DFT results

* Ag₂VO₂(AsO₄) in P1̄, #2, (001) face, outermost layer a half layer of O, subsurface Ag: r2SCAN surface energy 0.46 J/m2
* Hf3TiO8 in I-42m, O vacancy, site 8i at 0.21 0.21 0.16, in the growth that favours it most: r2SCAN with HSE06 band edges formation energy with Fermi level at valence band top (charge +2) -6.02 eV, formation energy with Fermi level at valence band top (charge +1) -1.69 eV, formation energy with Fermi level at valence band top (charge 0) 2.40 eV, formation energy with Fermi level at valence band top (charge -1) 6.75 eV
* YCuIn in P6̄2m, #189, neutral missing Cu atom (V_Cu), site 1a at 0 0 0, Cu-rich: r2SCAN unrelaxed formation energy 0.77 eV, change of net moment 0.0 μB
* magnesium monoxide, N–Al defect pair (N_O–Al_Mg): HSE06 net spin moment (charge +2) 2 μB, net spin moment (charge +1) 1 μB, net spin moment (charge 0) 0 μB
* CaPd₅ in P6/mmm, #191, (0001) face, outermost layer 3 Pd, subsurface CaPd₂ and, on the other side, outermost layer CaPd₂, subsurface 3 Pd: r2SCAN mean surface energy 1.45 J/m², mean tensile surface stress averaged over directions 1.2 N/m
* Gd0.5Bi0.5VO4 in I41/amd, random alloy: r2SCAN mean sizes of spin moments in atomic spheres (Gd) 6.88 μB
* In₇AlP₈ in F4̄3m, #216, neutral missing Al atom (V_Al), Al-rich: r2SCAN+rVV10 unrelaxed formation energy 5.58 eV
* CaRuZn in Imma, #74, (101) face, outermost layer RuZn₂, subsurface Ca: r2SCAN work function 4.31 eV
* Zr₅ZnSb₃ in P6₃/mcm, #193, (101̄1) face, outermost layer Zr, subsurface Sb: r2SCAN work function 3.57 eV
* GdBi₂O₄I in P4/mmm, #123, (001) face, outermost layer a half layer of I, subsurface Bi: r2SCAN moment within spheres of topmost atoms (Gd) 6.89 μB
* barium hexafluoronickelate(IV) in R3̄m, #166: r2SCAN nearest neighbours (Ni–F) 1.78 Å, nearest neighbours (Ba–F) 2.80 Å
* alpha-bismuth tetratitanate, missing Ti atom (V_Ti), site 8f at 0.15 0.26 0.02, in the growth that favours it most: r2SCAN with HSE06 band edges (remark: further charges may be stable) formation energy with Fermi level in mid gap 2.85 eV
* zinc selenogallate in P4̄2m, #111, Pm-on-Zn substitution (Pm_Zn), in the growth that favours it most: r2SCAN with HSE06 band edges formation energy with Fermi level in mid gap 1.61 eV
* CsMgH₃ in R3̄m, #166, (101̄1) face, outermost layer a half layer of CsH, subsurface Cs, from the bulk band edges: HSE06 ionization potential 4.18 eV
* AgCuCdSiTe₄ in I4̄, #82, (101) face, outermost layer a half layer of Cd, subsurface Te: r2SCAN+rVV10 mean surface energy 0.48 J/m², mean tensile surface stress averaged over directions -0.1 N/m
* Ti₂Se₃S in P3̄m1, #164: r2SCAN+rVV10 layer spacing in the crystal 6.04 Å, shortest contact between layers 3.57 Å
* YZr₂N₃ in I4/mmm, #139, (110) face, outermost layer YZr₂N₃, subsurface YZr₂N₃: r2SCAN work function 1.80 eV
* Y₄C₇ in P2₁/c, #14, (100) face, outermost layer C, subsurface C (out of YC), Y (out of YC), C, 2 Y, C, C (out of YC), Y (out of YC) and 2 C, from the bulk band edges: r2SCAN ionization potential 3.88 eV
* iron diboride in Pnma, #62, (100) face, outermost layer 2 B, subsurface Fe, from the bulk band edges: HSE06 electron affinity 4.57 eV
* Y4GeO8 in Pnma, F on O's site, site 4c at 0.12 0.25 0.78, in the growth that favours it most: r2SCAN with HSE06 band edges (remark: further charges may be stable) formation energy with Fermi level at valence band top (charge +1) -2.26 eV
* Li₃Pd in Fm3̄m, #225, (111) face, outermost layer a half layer of Li, subsurface Li and Pd: r2SCAN surface energy 0.70 J/m2
* Cu₂CdSiTe₂S₂ in C2, #5, (110) face, outermost layer a half layer of Te, subsurface Cu, from the bulk band edges: HSE06 ionization potential 5.78 eV
* GaAl₃P₄ in P4̄3m, #215, missing Ga atom (V_Ga): r2SCAN with HSE06 band edges (remark: further charges may be stable) transition level above valence band (-2/-3) 1.74 eV, transition level below conduction band (-2/-3) 0.58 eV
* ZrTeSeS in P2₁/m, #11, (100) face, outermost layer Se, subsurface S: r2SCAN+rVV10 tensile surface stress averaged over directions 0.1 N/m
* In₂Ti₂O₇ in C2/m, #12, antisite Ti on the In sublattice (Ti_In): r2SCAN with HSE06 band edges (remark: further charges may be stable) transition level above valence band (+1/0) 3.94 eV, transition level below conduction band (+1/0) 0.92 eV
* RbCdCl3 in Pnma, In on Cd's site: r2SCAN+rVV10 with HSE06 band edges (remark: further charges may be stable) transition level above valence band (+1/-1) 3.62 eV, transition level below conduction band (+1/-1) 1.50 eV
* In₂(CN₂)₃ in R3̄c, #167, antisite N on the In sublattice (N_In): HSE06 transition level above valence band (+2/0) 0.35 eV, transition level below conduction band (+2/0) 3.01 eV, transition level above valence band (0/-1) 2.00 eV, transition level below conduction band (0/-1) 1.37 eV, transition level above valence band (-1/-2) 2.97 eV, transition level below conduction band (-1/-2) 0.40 eV
* 3R-tungsten(IV) selenide, Re-on-W substitution (Re_W): r2SCAN+rVV10 with HSE06 band edges unpaired electrons (charge +1) 0.00, unpaired electrons (charge 0) 1
* UIn3 in Pm-3m, (100) surface, ending in UIn over 2 In: r2SCAN work function 3.25 eV
* MgCd₃S₄ in P4̄3m, #215, (210) face, outermost layer a half layer of Cd, subsurface a half layer of S, Mg (out of MgCd) and 2 S, from the bulk band edges: HSE06 electron affinity 3.70 eV
* Y₃P₂Se in P3̄m1, #164, (0001) face, outermost layer a half layer of Se, subsurface Y: r2SCAN surface energy 1.23 J/m2
* Cd4TeSe3 in Pmm2, (100) surface, ending in Cd2TeSe over Cd2Se2, from the bulk band edges: HSE06 ionization potential 5.97 eV